PBE gives HfSi3O8 (P2/m, monoclinic) a volumetric mass density of 5.907 g/cm3, an average nearest-neighbour interatomic distance of 1.832 Å, an a-axis length of 4.371 Å, a b of 2.831 Å, a c lattice constant of 8.876 Å and an angle between the a and c axes of the conventional cell of 90.23 °.